Computed values

formula	space group	method	remark	enthalpy of mixing ΔH$_{mix}$ from the P$\bar{3}$m1 end members Nb$_{2}$C and Ti$_{2}$C [meV/atom]
TiNbC	Cm, #8	PBEsol	doubtful: the cell and its end members may not have kept one structure	-4.222